Calculated properties

Calculations on a Sn_Hg center in stannite HgCu2SiTe4 (sublattice concentration 1/4) with HSE06 yield a computed occupied-unoccupied gap of 0.000 eV and a largest local spin magnetic moment μ_spin of 0.000 Bohr magnetons.

With PBEsol, we obtain for Zn3Cd2O5 (#44) a computed occupied-unoccupied gap of 0.025 eV.

Calculations on In substituting for Ta in TaAs (I41md) (1 in 18) with r²SCAN+rVV10 yield a computed occupied-unoccupied gap of 0.000 eV.

With LDA, we obtain for a Br_Se center (6-fold site) in Sb2Se2Te (#160) (sublattice concentration 1/14) a computed occupied-unoccupied gap of 0.000 eV.

Calculations on a Bi_Pb center (site 2 of 4) in Sn3Pb4S7 (#160) (25% Bi-doped) with HSE06 yield a computed occupied-unoccupied gap of 0.000 eV.

Calculations on a neutral V_In center (site 2 of 3) in Ga4In3Sb7 (#1) (28-atom host supercell) with r2SCAN yield a computed occupied-unoccupied gap of 0.000 eV.

With mBEEF, we obtain for AuSrP (#194) a computed occupied-unoccupied gap of 0.000 eV.

With HSE06, we obtain for a Cr_B center in w-boron nitride (sublattice concentration 1/24) a computed occupied-unoccupied gap of 2.156 eV, a net μ_spin per cell of 3 Bohr magnetons and a largest local spin magnetic moment μ_spin of 2.718 Bohr magnetons.

With r2SCAN, we obtain for a Ge_Te center in rocksalt tin monotelluride (#225) (sublattice concentration 1/16) a computed occupied-unoccupied gap of 0.000 eV.

Calculations on an Al_Ti center in TiS3 (titanium trisulfide) (#11) (sublattice concentration 1/8) with DD-r²SCANH yield a computed occupied-unoccupied gap of 0.000 eV.

With HSE06+D3(BJ), we obtain for a Br_S center in 1T-titanium(IV) sulfide (12.5% Br-doped) (remark: doubtful: a missing or small moment may come from starting with too little spin, or none) a computed occupied-unoccupied gap of 0.000 eV.

With LAK, we obtain for a neutral Kr_i center in InKH (#166) (24-atom host supercell) a computed occupied-unoccupied gap of 0.000 eV.

Calculations on an As_Te center (site 2 of 2) in Ge7S3Se2Te2 (#1) (sublattice concentration 1/4) with PBEsol yield a computed occupied-unoccupied gap of 0.000 eV.

Calculations on a neutral H_i center in AlGa4In2Sb7 (#44) (28-atom host supercell) with PBEsol yield a computed occupied-unoccupied gap of 0.000 eV.

Calculations on Eu substituting for Sr (6-fold site) in Sr2RuAgO6 (R3) (1 in 8) with PBEsol yield a computed occupied-unoccupied gap of 0.000 eV.

With r²SCANh, we obtain for a Co_Cu center in CuCaAs (#157) (sublattice concentration 1/9) a computed occupied-unoccupied gap of 0.078 eV, a net μ_spin per cell of 2 Bohr magnetons and a largest local spin magnetic moment μ_spin of 1.896 Bohr magnetons.

With HSE06, we obtain for In substituting for Zn (6-fold site) in Zn2VO4 (Imma) (1 in 8) a computed occupied-unoccupied gap of 0.000 eV, a net μ_spin per cell of 5 Bohr magnetons and a largest local spin magnetic moment μ_spin of 1.058 Bohr magnetons.

Calculations on Se substituting for Si (site 1 of 3) in open-framework Si (Si24) (Cmcm) (1 in 36) with SOGGA yield a computed occupied-unoccupied gap of 0.000 eV.

Calculations on In4N3P (#6) with HSE06 yield a computed occupied-unoccupied gap of 0.068 eV.

With PBEsol, we obtain for an As_S center (6-fold site) in Bi2AgS3F (#11) (sublattice concentration 1/12) a computed occupied-unoccupied gap of 0.000 eV.

With LDA, we obtain for an Ag_Fe center (site 2 of 2) in FeSi2 (iron disilicide) (#64) (sublattice concentration 1/8) a computed occupied-unoccupied gap of 0.000 eV.

Calculations on Zn13Al2Cd9O24 (#143) (distant pair) with r²SCAN+rVV10 (remark: doubtful: the moment doesn't fit the electron count, so bands are partly filled on this k-mesh) yield a computed occupied-unoccupied gap of 0.000 eV.

Calculations on a neutral N vacancy (site 2 of 3) in Mg2MnGaN4 (Pmn21) (32-atom cell) with r2SCAN yield a computed occupied-unoccupied gap of 0.135 eV.

Calculations on a Sb_Mg center in Mg2SiO4 (magnesium orthosilicate) (#227) (sublattice concentration 1/16) with r²SCANh yield a computed occupied-unoccupied gap of 1.921 eV, a net μ_spin per cell of 1 Bohr magnetons and a largest local spin magnetic moment μ_spin of 0.193 Bohr magnetons.